DFT results

1. Ge2Pd2Yb (space group I4/mmm): r2SCAN meta-GGA Bader volume averaged over Yb sites 16.5 Å3, Bader volume averaged over Pd sites 19.4 Å3, Bader volume averaged over Ge sites 18.2 Å3
2. BaZnP14 (space group Pnma): r2SCAN meta-GGA cell volume per atom 21.6 A^3/atom
3. BKLi2N2 (space group I4/mmm): r2SCAN meta-GGA ab-plane effective electron mass 0.41 m0, electron effective mass along the c axis 1.0 m0
4. Al2Ba2Ga (space group C2/m): r2SCAN meta-GGA C_abs/V of a small sphere in water (400–700 nm) 17 μm²/μm³, C_abs/V of a small sphere in water (700–1350 nm) 7.1 μm²/μm³
5. GeLa4Zn3 (space group P4/mmm): r2SCAN meta-GGA shortest La–Ge bond length 3.16 Å, shortest La–Zn bond length 3.25 Å
6. BaNaP4Rh4 (space group Cmmm): r2SCAN meta-GGA DOS(E_F) 0.34 per eV per atom
7. Au3Pd6Pt2 (space group P-1): r2SCAN meta-GGA site-projected magnetic moment of Pt 0.36 Bohr magnetons
8. potassium selenate tellurate (K2(H6TeO6)(SeO4)) (space group C2/c): HSE06 hybrid DFT calculated E_gap 5.71 eV
9. CaPPd3 (space group Aea2): r2SCAN meta-GGA incompressibility 109 GPa
10. CoIrAsO6 (space group P-31c): r2SCAN+U cell volume per atom 10.4 A^3/atom
11. Hg3STe2 (space group Imm2): r2SCAN+rVV10 shortest Hg–S bond length 2.54 Å, shortest Hg–Te bond length 2.81 Å
12. AsMg3Rh4 (space group I4/mmm): r2SCAN meta-GGA incompressibility 151 GPa
13. beta1-AlCu3 (space group Fm-3m): r2SCAN meta-GGA (remark: metallic, and in good metals electrons carry most of the heat) electron thermal conductivity k_e at 300 K (WF law) 170 W/mK, P-wave velocity V_P 5.30 km/s, shear-wave speed c_s 2.41 km/s, average sound speed v_avg 2.71 km/s, Θ_D 352 K, minimum lattice thermal conductivity κ_min 1.1 W/mK
14. AgMg3Sn4Sr2 (space group P-4m2): r2SCAN meta-GGA unscreened plasma frequency 4.04 eV, rms band velocity at the Fermi level 7.81 ×10⁵ m/s, ρ_0 × λ 26.6 ×10⁻¹⁶ Ω m², smallest intraband plasma frequency 1.49 eV, maximum plasma energy ħω_p 4.84 eV, electrical resistivity times electron mean free path (ρ·λ) for transport along the best axis 19.0 ×10⁻¹⁶ Ω m²
15. BaZn(CN2)2 (space group Pbca): r2SCAN meta-GGA incompressibility 48 GPa
16. uranium tetraaluminide (UAl4) (space group Imma): r2SCAN meta-GGA modulus of rigidity 62.5 GPa, modulus of elasticity 151 GPa, Poisson's ratio 0.21, ρ 6.04 g/cc, bulk modulus 86.4 GPa, elastic anisotropy index Aᵁ 0.15; vs lab value: density = 6 g/cm³ (293 K)